First-principles data

DFT-PBEsol run on IrNiMoHg in I4/mmm finished: longitudinal speed of sound in a polycrystal = 4.522 km/s, transverse speed of sound in a polycrystal = 2.258 km/s, elastic Debye temperature = 307.0 K
DFT-PBEsol run on CuScY, film with its surfaces parallel to the (110) planes, ~12 Å thick, indexed on the ordered crystal's axes, outermost Cu replaced by Pd finished: magnetic moment = 0.1 μB/atom
HSEsol run on NbC in P63/mmc, neutral C vacancy (site 1 of 2), 48-atom cell finished: density of states within about 0.4 eV of the Fermi level = 0.329 states/eV per atom
r2SCAN+rVV10 run on FeNbGe(010) slab in Pnma, d_slab = 9.5 Å finished: magnetic moment = 0.8 μB/atom
DFT-PBEsol run on Fe3Ta2Zr(110) slab in P4/mmm, d_slab = 8.6 Å finished: work function = 4.3 eV
DFT (r2SCAN) run on ZrMnRh2 in P4/mmm, neutral Mn vacancy, 32-atom cell (remark: not the ground state) finished: density of states within about 0.4 eV of the Fermi level = 0.307 states/eV per atom, spin polarisation near the Fermi level = -15.10 %, net spin moment of the cell = 33.62 μB
DFT (r2SCAN) run on Ba2PdCu3Sb4 in P-4m2, neutral Ba vacancy, 30-atom cell finished: mean outward shift of the defect site's first shell of neighbours = -0.030 Å, largest shift of a host atom = 0.095 Å
DFT (r2SCAN) run on IrNiCuS4 in Imma finished: density of states within about 0.4 eV of the Fermi level = 0.462 states/eV per atom
DFT-PBEsol run on Hf2Zr2CN in Cmmm, O substituting for N, 1 in 4 finished: density of states within about 0.4 eV of the Fermi level = 0.528 states/eV per atom
M05 run on Ga5InP6 in P2, neutral In_Ga defect (site 1 of 3), calculated in a cell of 24 atoms finished: calculated widest gap near the Fermi level = 2.921 eV, calculated gap between filled and empty levels = 2.921 eV
DFT-PBEsol run on W3Li4Na2O12 in P-1 finished: electron effective mass = 0.81 m_e
DFT-PBEsol run on Nb3Mo5 in Im-3m, Sn substituting for Nb, 1 in 12 finished: substitution energy = 1.2 eV
vdW-DF-cx run on Pt2Nb(110) slab in I4/mmm, d_slab = 9.6 Å finished: work function = 4.6 eV
DFT-PBEsol run on SrZnSb2 in I4/mmm finished: lowest optical phonon at the zone centre (negative if imaginary) = 21.05 cm⁻¹
r2SCAN+SOC run on PdPtZrMg in F-43m, In_Mg defect, 1 of 8 replaced finished: substitution energy = 0.1 eV
hybrid DFT (HSE06) run on SnMgP2O8 in C2/m, Si_P defect, 1 of 6 replaced finished: calculated widest gap near the Fermi level = 2.849 eV, calculated gap between filled and empty levels = 2.272 eV, net spin moment of the cell = 1 μB, largest spin moment on one atom = 0.700 μB
DFT-PBEsol run on AgRuF6 in P-31c finished: elastic constant C13 = 9.47 GPa, elastic constant C33 = 26.84 GPa, elastic constant C44 = 11.01 GPa, largest spin moment on one atom = 1.664 μB, Poisson's ratio (Hill average) = 0.254
BLYP run on CuIr4RuW2(11-20) slab in P3m1, d_slab = 5.5 Å finished: density of states within about 0.2 eV of the Fermi level = 1.100 states/eV per atom
rev-vdW-DF2 run on A15 AuZr3 finished: density of states within about 0.4 eV of the Fermi level = 1.048 states/eV per atom
r2SCAN+SOC run on Bi2Pd4Ca3 in C2/m, neutral Va_Pd defect (10-fold site), calculated in a cell of 36 atoms finished: density of states within about 0.4 eV of the Fermi level = 0.347 states/eV per atom
MEAM (force field) run on CuCo4 in R-3m finished: volume = 11 Å³/atom
BEEF-vdW run on KRb2At3(11-20) slab in P-3m1, d_slab = 5.2 Å finished: electron affinity = 2.6 eV
DFT-PBEsol run on V6Ga2C, (101) film, about 9 Å thick (on the ordered crystal's own axes), with Ta for the outermost V finished: work function = 4.1 eV
DFT (LDA) run on kotulskite (palladium monotelluride) in P63/mmc finished: density of states within about 0.2 eV of the Fermi level = 0.525 states/eV per atom, mean Fermi velocity = 5.730 10⁵ m/s